Computed values

Calculations on a N substitutional on O (N_{O}) in rutile rhodium(IV) oxide (site fraction 1/16) with PBEsol yield a DOS within ~0.4 eV of EF of 0.553 states/eV per atom.

With optB86b-vdW, we obtain for a neutral Pb-on-S antisite (site 1 of 2) in BaPbS2O8 [Pmc21] (24-atom cell) (remark: doubtful: the cell, or its vacuum, may be too small for this result) a computed width of the largest electronic gap close to EF of 1.036 eV and a computed energy separation between the highest filled and lowest empty states of 1.036 eV.

With PBEsol+D3, we obtain for a Ge substitutional on B (Ge_{B}) in RbMgBO3 [No. 194] (site fraction 1/6) (remark: doubtful: it includes the strain energy of another functional's geometry) a substitution energy of 4.38 eV.

With WC, we obtain for Ni2Pt2GeSi3 [No. 6] a DOS within ~0.4 eV of EF of 0.311 states/eV per atom.

Calculations on the (100) surface of SrCu2O3 [Pmmn] (8.0 Å film) with MACE-MPA-0 (machine-learned potential) yield a γ_surf of 0.69 J/m².

With PBEsol, we obtain for the SnSeS(110) surface [No. 74] (film 5.3 angstroms in thickness) a computed Eg^dir of 1.091 eV.

Calculations on the GaAlB2N4(010) surface [No. 8] (film 5.7 angstroms in thickness) with PBEsol yield an electron affinity of 2.94 eV.

With PBEsol, we obtain for Sn substituting for Ti (site 2 of 2) in MnFeTi2O6 [R3] (1 in 8) (remark: not the ground state) a unit-cell edge length a of 5.104 Å, a c-axis length of 13.93 Å, an average bond length at the dopant site (6 nearest neighbors) of 2.078 Å and a volumetric strain based on volume per atom of 1.854 %.